{"formula": "amorphous indium hafnium oxide (In:Hf = 5:1 in atomic ratio) with interstitial hydrogen", "case": "Δμ = 0 relative to ½H2, EF = CBM, sample 3 with 155 atoms", "xc": "DD-PBE0", "remark": "a learned potential made the glass; not checked against measurements", "E_f at the most stable site (q = +1) [eV]": -0.65, "most-stable-site formation energy (charge -1, only hydridic H counted at -1) [eV]": 0.48}
{"formula": "amorphous tin zinc oxide (Sn:Zn = 1:1 in atomic ratio) with interstitial hydrogen", "case": "Δμ = 0 relative to ½H2, EF = CBM, sample 1 with 155 atoms", "xc": "HSE06", "remark": "a learned potential made the glass; not checked against measurements; includes a lasting rearrangement of the glass", "minimum formation energy across sites in the -1 charge state (O–H configuration with two electrons trapped nearby) [eV]": -0.37}